{"formula": "free-standing (101) slab of polar orthorhombic (Pca21) HfO₂ with 8 cation layers", "case": "polar along c, 1 O removed from each face per 36 Å² cell and 2 Cl added per O removed, polarity labels refer to the as-cut slab", "xc": "r2SCAN+rVV10", "remark": "not checked against measurements; the film left that phase as it relaxed, and what it became depends on the search", "excess stress per surface in the direction of the 5.01 Å cell edge (positive values tensile) [N/m]": -2.83, "surface excess stress per side of the slab, at right angles to the 5.01 Å cell axis (negative if compressive) [N/m]": 0.36, "magnitude of the excess shear force per unit length per face along the 5.01 Å cell edge [N/m]": 0.03}